α-cristobalite SiO2(101) with 4.9 Q³ silanols/nm², Hf atom (in C7H17HfN2O2; bonded to 2 N and 2 O, and to 2 O of the surface) of the adsorbed product of the step O-Hf(NEtMe)3* + HCOOH → O-Hf(NEtMe)2(O2CH)* + HNEtMe (earlier: Hf(NEtMe)4 binds at O-H and loses NEtMe as HNEtMe), coverage 0.61 per nm² by HSE06 ΔSCF on r²SCAN+rVV10 geometries (remark: not checked against measurements; the product may have lower forms; less sure for a transition metal in a compound) → Hf 4f7/2 core-level shift (CLS) referenced to Hf coordinated by 4 N in the free Hf(NEtMe)4 molecule 1.75 eV
hydroxylated monoclinic-phase HfO2(-111) at 2.3 terminal plus 2.3 bridging OH per nm², reaction O-H* + BCl3 → O-BCl2* + HCl (first ligand exchange), 1.31 nm² cell by rev-vdW-DF2//r²SCAN+rVV10 (remark: r2SCAN+rVV10 missed its lab check on barriers; a higher saddle may lie on the way; other bonds change too; the path ends above the lowest product, and the step's own rise may be far lower; the saddle may be that of another motion) → effective barrier with desorption included (largest climb from any state to a later one along the reaction path) 1.08 eV
Si2Zr (space group Cmcm, no. 63), freestanding 1.73-nm-thick (010)-oriented thin film, 11 atomic layers, both faces Si-terminated and cut 2.14 Å above the next Zr layer, 300 K, current along [001] by r²SCAN (remark: not checked against measurements) → G_ball/W (ΔEF = -0.2 eV) 13.4 G₀/nm, G_ball/W (ΔEF = -0.1 eV) 13.2 G₀/nm, G_ball/W (ΔEF = +0.1 eV) 11.2 G₀/nm, G_ball/W (ΔEF = +0.2 eV) 10.6 G₀/nm
decomposition of CH3CHCH2* to CH2CHCH2* + H* over Al/Rh-terminated RhAl(110) in the presence of coadsorbed Al(CH3) (5.9 nm⁻²), 1.01 nm² cell by rev-vdW-DF2 (remark: this method missed its lab check on clean surfaces' barriers; the layer rearranges into a higher form than its reference, and a lower one may exist; it binds differently on the clean surface) → transition-state energy relative to that on the clean surface, both referenced to the gas phase 2.69 eV
SiH3SiH2SiH2* → SiH3SiH2* + SiH2* on Si/Ti-terminated Ti5Si3(0001) by rev-vdW-DF2 (remark: this method missed its lab check; the program warned about an electronic state; an adsorbate has partly split; only an estimate, as no saddle converged) → Ea from the adsorbed reactant 0.78 eV
decomposition of chemisorbed or physisorbed CH3CH(CH3)NCCH3 to surface-bound CH3CH(CH2)NCCH3 and H on Co/Si-terminated CoSi2(110) by r²SCAN+rVV10//rev-vdW-DF2 (remark: the same calculation in rev-vdW-DF2 missed its lab check) → Ea from the adsorbed reactant 0.82 eV
the reaction Ir(MeCp)(chd)* + H* → Ir(chd)* + MeCpH* on Ir(211) precovered with 5.5 H per nm², 1.82 nm² cell, MeCpH: 1-methylcyclopentadiene, chd: 1,3-cyclohexadiene by optB88-vdW//rev-vdW-DF2 (remark: the same calculation in rev-vdW-DF2 missed its lab check on clean surfaces' barriers; an adsorbate's ring lies on the surface, and has nearly left its metal; the barrier may be too low, as DFT didn't follow the whole path; a lower path may have been missed) → reaction barrier referenced to the separately adsorbed reactants 0.64 eV
reaction AlH(CH3)2* → AlH(CH3)* + CH3* on Al/Ni-terminated NiAl(110) precovered with 3.0 (EtCp) per nm², 1.64 nm² cell by harmonic transition-state theory on optB88-vdW//rev-vdW-DF2 (remark: the same calculation in rev-vdW-DF2 missed its lab check on clean surfaces' barriers; the saddle has no imaginary mode on a rigid slab) → log10(kf/s⁻¹) at 200 °C 6.6, log10(kf/s⁻¹) at 300 °C 7.7, log10(kf/s⁻¹) at 400 °C 8.4
GaN:Sn (P63mc, [Sn] = 1.2×10²¹ cm⁻³, 2.78% of N sites), periodic array of neutral dopants, at the undoped r2SCAN lattice, no spin-orbit coupling by HSE06 on r²SCAN geometries (remark: not checked against measurements) → band velocity relative to the undoped band's, corrected for the dopant array's band folding, valence band, at the level one hole per dopant would reach 0.95, retained unfolding weight (valence band, at the level for 1 hole per dopant) 71 %, Sn orbital weight in the valence band at EF for one hole per dopant 0.3 %, valence-band projection onto the replaced host atom prior to doping, at the Fermi level of one hole per dopant 2.1 %
the gas-phase ligand exchange ReCl5 + Zn(C2H5)2 → Re(C2H5)Cl4 + Zn(C2H5)Cl by transition-state theory with Eckart tunneling on ωB97M-V//ωB97X-D3(BJ) (ωB97X-V for some structures) (remark: not checked against measurements; overstated, as the saddle lies below the reactants; strong spin-orbit coupling is left out) → log₁₀ reaction probability per collision (100 °C, high-pressure limit) -3.6, log₁₀ reaction probability per collision (200 °C, high-pressure limit) -4.2, log₁₀ reaction probability per collision (300 °C, high-pressure limit) -4.5, log₁₀ reaction probability per collision (400 °C, high-pressure limit) -4.7
a bilayer of MoSSe (Se-Mo-S from the bottom) on MoSSe (S-Mo-Se from the bottom) in AbA BcB stacking, at -2% biaxial strain, sites lettered from the bottom, anions in capitals by rev-vdW-DF2 with spin-orbit coupling (remark: not checked against measurements) → calculated band gap 1.25 eV
C (space group Fd-3m, no. 227), substitutional Co on the C site at the 30° Shockley partial dislocation, Burgers vector 1/6⟨112⟩, line along ⟨110⟩, glide plane (111), core structure: glide set, with its core atoms paired along the line, one defect per 10.1 Å of line by r²SCAN (remark: this method missed its lab check in Si) → dislocation binding energy with the Fermi level at the middle of the band gap, positive if attractive, defect charge 0 in the bulk and -1 at the dislocation core 2.52 eV, dislocation binding energy of the defect with charge +1, positive if attractive 1.55 eV, dislocation binding energy of the defect with charge 0, positive if attractive 2.48 eV, dislocation binding energy of the defect with charge -1, positive if attractive 3.29 eV, dislocation binding energy of the defect with charge -2, positive if attractive 3.23 eV
solid FePb2(hfac)6, molecular crystal, space group P-1, 1 formula unit per primitive cell, an ordered model of a disordered crystal by rev-vdW-DF2 (remark: this method missed its lab check on differences between like compounds; probably too high, as the crystal has no thermal expansion or disorder; a very soft mode may overstate the entropy and pressure) → molar sublimation entropy Δ_subS_m(298 K, 1 bar) 351 J/(mol K)
gaseous SiFClBrI, name: bromochlorofluoroiodosilane by G0W0@ωB97X-D3(BJ)//ωB97X-D3(BJ) → ionisation energy of occupied level 1, counted from the highest, degenerate levels grouped 10.5 eV, ionisation energy of occupied level 2, counted from the highest, degenerate levels grouped 11.7 eV, ionisation energy of occupied level 3, counted from the highest, degenerate levels grouped 12.2 eV, ionisation energy of occupied level 4, counted from the highest, degenerate levels grouped 13.0 eV, ionisation energy of occupied level 5, counted from the highest, degenerate levels grouped 13.6 eV, ionisation energy of occupied level 6, counted from the highest, degenerate levels grouped 14.1 eV
rearranged form of fluorinated hexagonal La2O3(0001), with F, after replacing 2.5 O per nm² by 2 F each, 1.20 nm² cell by r²SCAN+rVV10 (remark: a rebuilt layer, which a real surface needn't reach) → total number of ruptured back bonds in the cell 1
bare wurtzite ZnO(10-10), N atom (in C4H13N2Si; bonded to 2 C and Si) of the adsorbed product of the step SiH(NMe2)3 → SiH(NMe2)2* + NMe2*, coverage 0.75 per nm² by HSE06 ΔSCF on r²SCAN+rVV10 geometries (remark: not checked against measurements; the product may have lower forms) → N 1s binding energy shift with respect to N bound to 2 C and one Si in gaseous tris(dimethylamino)silane 0.81 eV